Simulation summary

distorted cubic TaN(100) without adsorbates, surface Ta atom (bonded to 5 N, and to C of the adsorbate; 0.6 Å below the adsorbate-free surface's top heavy atom) beside intact adsorbed AlMe2Cl, coverage 0.65 per nm² by r2SCAN+rVV10 (remark: the thin slab distorts; the surface is metastable, as it has a lower form) => shortest bond length Ta-N 2.23 Å, longest bond length Ta-N 2.35 Å, bond length Ta-C (to the adsorbate) 2.61 Å